{"compound": "(001)-oriented orthorhombic CuSc3 surface", "space_group": "Pnma, orthorhombic", "system": "9.0 Å slab", "method": "HISS", "remark": "doubtful: it includes the strain energy of another functional's geometry", "specific surface energy [J m⁻²]": 1.79}
{"compound": "(110)-oriented tetragonal GaPd4Y5 surface", "space_group": "P4/mmm, tetragonal", "system": "9.8 Å slab", "method": "HSE", "remark": "doubtful: it includes the strain energy of another functional's geometry", "specific surface energy [J m⁻²]": 1.09}
{"compound": "(100)-oriented orthorhombic PtSSn surface", "space_group": "Pca2_1, orthorhombic", "system": "6.1 Å slab", "method": "GGA-PBEsol", "specific surface energy [J m⁻²]": 0.74}
{"compound": "WRh2", "space_group": "I41/amd", "system": "(001) surface, 22.9 Å film", "method": "GGA-PBEsol", "specific surface energy [J m⁻²]": 3.47}
{"compound": "(100)-oriented orthorhombic CaFHO surface", "space_group": "Pmn2_1, orthorhombic", "system": "5.3 Å slab", "method": "r²SCAN+rVV10", "specific surface energy [J m⁻²]": 1.03}
{"compound": "YAgS2", "space_group": "P3m1", "system": "(11-20) surface, 10.0 Å film", "method": "DFT-LDA", "remark": "doubtful: it includes the strain energy of another functional's geometry", "specific surface energy [J m⁻²]": 0.73}
{"compound": "(110)-oriented tetragonal CuHf3 surface", "space_group": "P4/mmm, tetragonal", "system": "11.0 Å slab", "method": "r²SCAN+rVV10", "specific surface energy [J m⁻²]": 2.14}
{"compound": "(100)-oriented tetragonal AsCaPPd2 surface", "space_group": "I4mm, tetragonal", "system": "6.3 Å slab", "method": "GGA-PBEsol", "specific surface energy [J m⁻²]": 1.01}
{"compound": "(001)-oriented orthorhombic CuHfPt2 surface", "space_group": "Pmmn, orthorhombic", "system": "9.6 Å slab", "method": "r²SCAN", "specific surface energy [J m⁻²]": 1.55}
{"compound": "(001)-oriented monoclinic Hf2N3Y2 surface", "space_group": "C2/m, monoclinic", "system": "10.9 Å slab", "method": "r²SCAN", "specific surface energy [J m⁻²]": 1.80}
{"compound": "Na2ThF6", "space_group": "P321", "system": "(10-10) surface, 10.4 Å film", "method": "HISS", "remark": "doubtful: it includes the strain energy of another functional's geometry", "specific surface energy [J m⁻²]": 0.25}
{"compound": "(10-11)-oriented rhombohedral Ir4Ru surface", "space_group": "R-3m, rhombohedral", "system": "9.3 Å slab", "method": "DFT-LDA", "remark": "doubtful: it includes the strain energy of another functional's geometry", "specific surface energy [J m⁻²]": 3.82}